OH-terminated amorphous HfO₂ (6.7 OH nm⁻²), reaction [C4H9S]* + LaCp3 → C5H5* + [C4H9S]La(C5H5)2* (LaCp3 = tris(cyclopentadienyl)lanthanum) at a full inhibitor layer of butanethiol (bound by BuSH + OH* → C4H9S* + H2O; 3.3 per nm²), 1.19 nm² supercell / ωB97M-V//r2SCAN+rVV10 (remark: not checked against measurements; in the adsorbed product the ligand only bridges to the surface; one patch of a glass that a learned potential made) / reaction energy from the separated reactants to the adsorbed products -0.77 eV
W(110), with half a layer of O in threefold hollows (2×1), reaction [C6H6N]* + HfCl4 → Cl* + [C6H6N]HfCl3* at a full inhibitor layer of aniline (bound by aniline → C6H6N* + ½ H2; 3.5 per nm²), less one molecule per cell,, 1.70 nm² cell / optB88-vdW//r2SCAN+rVV10 (remark: not checked against measurements; other bonds change too) / reaction energy from the separated reactants to the adsorbed products -1.61 eV / ΔE, separated reactants → separated products 0.83 eV
OH-terminated amorphous SiO₂ (4.1 OH nm⁻²), reaction O-H* + CCTBA → O-Co2(CO)6(C6H10·H)* (CCTBA = dicobalt hexacarbonyl tert-butylacetylene) at a full inhibitor layer of (dimethylamino)trimethylsilane (bound by SiMe3(NMe2) + H* → SiC3H9* + C2H7N; 2.8 per nm²), less one molecule per cell,, 1.45 nm² supercell / r2SCAN+rVV10 (remark: not checked against measurements; one patch of a glass that a learned potential made; the slab has a lower form) / reaction energy from the separated reactants to the adsorbed products 1.02 eV
clean TiC(100) surface, reaction RuCp2 → Ru(C5H5)* + C5H5* (RuCp2 = bis(cyclopentadienyl)ruthenium), 1.21 nm² supercell / RPBE//r2SCAN+rVV10 (remark: not checked against measurements; the path was followed in a higher electronic state) / reaction energy to the adsorbed products relative to the separated reactants (annealed surface) 1.42 eV
amorphous MoO3 with 4.1 OH per nm² (a model of molybdenum's native oxide), carrying the product of O-H* + Ru(EtCp)(dmpd) → O-Ru(EtCp)* + Hdmpd, reaction Ru(EtCp)* + H2 → RuH(EtCp)* + H* (with that H on an atom that held the fragment), 1.46 nm² supercell / r2SCAN+rVV10 (remark: not checked against measurements; one patch of a glass that a learned potential made; the precursor's own reaction is doubtful) / reaction energy from the separated reactants to the adsorbed products -0.40 eV
clean TiN(100) surface, reaction RuCpEt(CO)2 → RuC9H10O2* (in which its C bonds to the surface's N; RuCpEt(CO)2 = dicarbonyl(cyclopentadienyl)(ethyl)ruthenium), 1.16 nm² supercell / rev-vdW-DF2//r2SCAN+rVV10 (remark: not checked against measurements) / reaction energy from the separated reactants to the adsorbed products -1.04 eV
bare Cu(111), reaction Ru(tmm)(CO)3 → Ru(tmm)(CO)2* + CO* (Ru(tmm)(CO)3 = tricarbonyl(trimethylenemethane)ruthenium), 0.88 nm² cell / rev-vdW-DF2//r2SCAN+rVV10 (remark: not checked against measurements) / reaction energy from the separated reactants to the adsorbed products -1.08 eV
bare ruthenium(0001), reaction HfCl4 → HfCl3* + Cl* at a full inhibitor layer of CF3C2H4SH (bound by CF3C2H4SH → C3H4SF3* + ½ H2; 5.7 per nm²), less one molecule per cell,, 1.57 nm² supercell / r2SCAN+rVV10 (remark: not checked against measurements; the inhibitors move aside, over an unknown barrier; the reference layer relaxed to a lower form) / reaction energy from the separated reactants to the adsorbed products -0.76 eV
OH-terminated amorphous Al₂O₃ (7.2 OH nm⁻²), reaction GaCl3 → GaCl2* + Cl* at a full inhibitor layer of aniline (bound by aniline + OH* → C6H6N* + H2O; 4.5 per nm²), less one molecule per cell,, 1.11 nm² supercell / r2SCAN+rVV10 (remark: not checked against measurements; one patch of a glass that a learned potential made; the slab has a lower form) / reaction energy from the separated reactants to the adsorbed products -1.54 eV
wurtzite CoO(0001) with 5.7 bridging OH per nm² (a model of cobalt's native oxide), reaction RuCpEt(CO)2 → Ru(C5H5)(CO)2* + Et* (RuCpEt(CO)2 = dicarbonyl(cyclopentadienyl)(ethyl)ruthenium), 1.40 nm² cell / r2SCAN+rVV10 (remark: not checked against measurements) / reaction energy from the separated reactants to the adsorbed products 0.36 eV